First-principles data

anisotropic Eliashberg theory in r2SCAN run on ZrRhCu (Cmcm) finished: Tc within anisotropic Migdal-Eliashberg theory at the r2SCAN level = 0.4 K
r2SCAN+U run on 2H-BaNiO3 (P63/mmc) finished: magnetic moment = 0.00 μ_B/atom
Boltzmann equation in r2SCAN run on cubic BP finished: proportion of κ_L due to wave-like phonon tunnelling at 300 K (Boltzmann equation, r2SCAN) = 0.00 %, ratio of largest to smallest principal lattice thermal conductivity at 300 K from the phonon Boltzmann equation at the r²SCAN level = 1.00, lattice thermal conductivity along the least conductive direction at 300 K (BTE, r2SCAN) = 470.26 W m⁻¹ K⁻¹, mean phonon Γ/ω at 300 K (r2SCAN BTE) = 0.10 %, lattice thermal conductivity (κ_xx + κ_yy + κ_zz)/3 at 300 K in r2SCAN = 470.0 W m⁻¹ K⁻¹ [expt.: thermal conductivity = 500 W/(m K) (cubic, 298 K)]
HSE06 run on GaVO4 (P2/c) finished: computed E_gap = 2.82 eV
Boltzmann equation in r2SCAN, with Si's mass set to 72.6 run on ordered Mg0.5Cd0.5SiAs2 (I-4), temperature: 300, mass of: Si, mass: 72.6 finished: relative coherence contribution to the lattice thermal conductivity at 300 K (BTE, r2SCAN, one element's mass changed) = 0.84 %, four-phonon contribution to the total scattering rate of heat-carrying phonons at 300 K with one element's mass modified (BTE, r2SCAN) = 9.9 %, κ-weighted median phonon MFP at 300 K with mass substitution on one element (Boltzmann transport, r2SCAN meta-GGA) = 220.8 nm, a-axis lattice thermal conductivity κ_lat at 300 K with mass substitution on one element (r2SCAN, phonon BTE) = 9.56 W m⁻¹ K⁻¹, b-axis lattice thermal conductivity at 300 K (BTE, r2SCAN) with the atomic mass of one element changed = 9.56 W m⁻¹ K⁻¹, r²SCAN Boltzmann transport lattice thermal conductivity κ_lat along c at 300 K with an artificial mass for one element = 9.01 W m⁻¹ K⁻¹
r2SCAN run on PdAuTe4 (P-3m1) finished: computed E_gap = 0.00 eV
r2SCAN run on Fe8Ga (I4/mmm) finished: magnetic moment = 2.32 μ_B/atom
Boltzmann equation in r2SCAN+U run on Mg11Mn2O13 (Immm) (remark: without scattering by spins) finished: mean phonon thermal conductivity κ_ph at 300 K calculated using r2SCAN with a Hubbard U correction = 18.7 W m⁻¹ K⁻¹
r2SCAN run on Sr3Al2Ge4 (C2/m) finished: ΔE_f = -0.59 eV/atom
r2SCAN run on Pr12Ni6Sb (Im-3) finished: ΔE_f = -0.32 eV/atom
r2SCAN run on ordered NiGe0.25Si0.75 (P21/m) finished: hyperbolic window width ΔE = 0.00 eV, C* = 5, L* value = 77.4, a* (redness/greenness) = -2, colour coordinate b* = 5, smallest principal plasma frequency ħω_p = 4.69 eV
HSE06 run on Cu2Te3 (C2/m) finished: ΔE_f = -0.03 eV/atom
r2SCAN run on Mn3Ir (10-13) surface (P63/mmc) finished: work function = 4.19 eV
r2SCAN run on CuZn2AlS4 (I-42m) finished: ΔE_f = -0.98 eV/atom
G0W0@r2SCAN run on SrNbO3 (Pnma) finished: G0W0 band narrowing at the Fermi level (r2SCAN starting point) = 7 %, r2SCAN+G0W0 occupied QP bandwidth = 1.06 eV, quasiparticle residue Z_F at the Fermi surface in G₀W₀ starting from r2SCAN = 0.626
r2SCAN run on Zr2Fe3Al (10-10) surface (P63/mmc) finished: surface formation energy = 2.26 J m-2
r2SCAN run on Mg3Ni2O4(O2) (C2/m) finished: ΔE_f = -1.94 eV/atom
r2SCAN run on Zr3Te2 (I4/mmm) finished: hyperbolic window width ΔE = 0.00 eV, C* = 4, L* value = 70, a* (redness/greenness) = -3, colour coordinate b* = -3, smallest principal plasma frequency ħω_p = 1.48 eV
r2SCAN+rVV10, from the optical spectrum run on Co8Pt3 (C2/m) finished: Drude plasma frequency = 5.42 eV
r2SCAN run on Sr2SiS4 (P21) finished: magnetic moment = 0.00 μ_B/atom
r2SCAN run on Sr4Al2O6(O2) (P1) finished: calculated density = 4.09 g/cc, E_compound − E_competing phases = 106 meV per atom, cohesive energy of the solid = 5.52 eV/atom
r2SCAN run on AgAlSeS (Cc) finished: shear modulus G = 19 GPa, E-modulus = 52 GPa
r2SCAN+rVV10 run on Ta5W (C2/m), (101) surface finished: work function = 4.96 eV
G0W0@r2SCAN run on CsSn6Te8 (C2/m), start: r²SCAN finished: quasiparticle residue Z_F at the Fermi surface in G₀W₀ starting from r2SCAN = 0.705, G0W0 band narrowing at the Fermi level (r2SCAN starting point) = -1 %, r2SCAN+G0W0 occupied QP bandwidth = 7.99 eV